Ga4HgS8Zn in #1, neutral sulfur-site vacancy (site 1 of 4), 28-atom simulation cell, with respect to the elemental phases by MACE-MPA-0 (machine-learned potential) => formation energy 2.70 eV
CdGa4O8Zn in #216, neutral cadmium-on-gallium antisite defect, supercell size: 28 atoms by GGA-PBEsol (remark: doubtful: the moment doesn't fit the electron count, so bands are partly filled on this k-mesh) => net spin moment of the cell 0.858 μB, largest spin moment on one atom 0.111 μB
MoS6VW in #8, two-dimensional crystal, 2-layer-thick film by r²SCAN+rVV10 => density of states within about 0.2 eV of the Fermi level 0.372 states/eV per atom
CuPt-ordered AsGa2P(11-20) slab, 8.0-Å-thick slab by PBE0@PBE => ionization potential 5.87 eV
wurtzite AlP by LDA => volume 20.1 Å³/atom
Li2NbO6Ta in #148 by PBE0@PBE => calculated band gap 5.49 eV
vacancy-ordered double perovskite Cl6Cs2Sn(110) slab, 3.7-Å-thick slab by PET-MAD-S 1.6 (machine-learned potential) => surface energy 0.14 J/m2
CN2Nb3 in #187, niobium-site antimony (next to 6 N), site fraction 1/12 by GGA-PBEsol => lattice constant a 2.984 Å, lattice constant c 8.615 Å, mean distance from the doped site to its 6 nearest neighbours 2.379 Å, change in volume per atom 2.241 %
Si5C2Ge3 in Cm, B substituting for C (site 1 of 2), 1 in 6 by GFN1-xTB (tight binding) => density of states within about 0.4 eV of the Fermi level 0.136 states/eV per atom
MoNi2Si8Ti4W in #8 by GGA-PBEsol => mean distance from Mo to its 6 nearest neighbours 2.521 Å, mean distance from W to its 6 nearest neighbours 2.527 Å
NaCl-type SeSn(110) slab, 14.7-Å-thick slab by r²SCAN+rVV10 => work function 4.24 eV [experiment: SeSn (Pnma): work function = 3.9 eV]
CdMg2O4Zn(010) slab in #8, 6.7-Å-thick slab by HSE06 => calculated smallest direct gap 3.220 eV